Calculated properties

With DFT-r2SCAN, we obtain for TiTaN (P4/nmm) a lattice constant a of 3.065 Å, a lattice constant c of 8.077 Å, a density of 10.63 g/cm³ and a mean distance to the nearest neighbour of 2.218 Å. Calculations on CdH2 (Pbcn) with vdW-DF-C09 yield an elastic Debye temperature of 285.3 K. Calculations on GaNi2Ti (P4/mmm) with PET-OMat-S (machine-learned potential) yield an elastic constant C44 of 54.24 GPa, a Poisson's ratio (Hill average) of 0.386, a longitudinal speed of sound in a polycrystal of 5.166 km/s, a transverse speed of sound in a polycrystal of 2.223 km/s and an elastic Debye temperature of 317.6 K. Calculations on a 2D slab of TaSSe (in the MoSSe lattice) with DFT (LDA) yield a density of states within about 0.2 eV of the Fermi level of 0.912 states/eV per atom. Calculations on Ca4N2Se (Cmcm) with DFT-r2SCAN yield a calculated smallest direct gap of 1.385 eV. With optB86b-vdW, we obtain for C2H8N4O3 (P2_1/c) (under 1.5 GPa pressure) (remark: doubtful) a hole mass (harmonic mean over directions) of 3.298 m_e. With r2SCAN+D3(BJ), we obtain for CaSbSe3 (R-3) (in the CaSbS3 lattice) a mean distance to the nearest neighbour of 2.558 Å and a mean distance from the Se site to its first shell of neighbours of 2.468 Å. Calculations on SnMgPb2Te4 (R3m) with PET-OMAD-S (machine-learned potential) yield a shear modulus (Hill average) of 21.31 GPa, a Young's modulus (Hill average) of 54.63 GPa, an elastic constant C11 of 66.35 GPa, an elastic constant C12 of 23.68 GPa, an elastic constant C13 of 33.54 GPa and an elastic constant C33 of 61.24 GPa. When MoSe2 (P63/mmc) is measured, the electron mass is 0.8 m_e (monolayer). With GFN1-xTB (tight binding), we obtain for MoSe2 (P-6m2) (at 1 GPa) (remark: doubtful: it relaxed to a cell whose proportions differ from the given one's by over 8%) a mean electron effective mass of 1.13 electron masses. Calculations on SnSrS3 (Cmcm) with DFT-PBEsol yield a shear modulus (Hill average) of 29.36 GPa, a Young's modulus (Hill average) of 76.05 GPa, a Poisson's ratio (Hill average) of 0.295, a longitudinal speed of sound in a polycrystal of 4.751 km/s and a transverse speed of sound in a polycrystal of 2.561 km/s. Calculations on Be3Pb3S2Se4 (Cm) (under uniaxial strain of +0.75% in the [010] direction) with DFT-PBEsol (remark: doubtful) yield a mean electron effective mass of 0.76 electron masses. Calculations on FeTeBr (R3m) with DFT (LDA) (remark: not the ground state) yield a net magnetic moment of 0.77 μB per atom. Calculations on Au4In (I4/m) with DFT-r2SCAN yield a volume of 18.2 Å³ per atom. Calculations on Co3FeV2 (C2) with DFT-PBEsol yield a density of 8.432 g/cm³, a mean distance to the nearest neighbour of 2.453 Å, a lattice constant a of 4.288 Å, a lattice constant b of 7.595 Å, a lattice constant c of 4.271 Å and a β of the conventional cell of 108.7 °. With DFT-r2SCAN, we obtain for Ti2Ir (Fd-3m) (+2.4% biaxial strain in the (111) plane) a volume of 16.7 Å³ per atom. Calculations on Sn5Se6 (C2/m) with DFT-r2SCAN yield a formation energy of -0.40 eV per atom.